## indium arsenide (InAs) in Pa-3, (001)-oriented surface, 7.5 Å thick
r²SCAN results
remark: doubtful: the cells may differ in a second way, such as a distortion that only some of them made, so their differences needn't come from the stated change
E_vac − E_CBM: 4.0 eV
measured: InAs (F-43m): electron affinity 4.9 eV (300 K)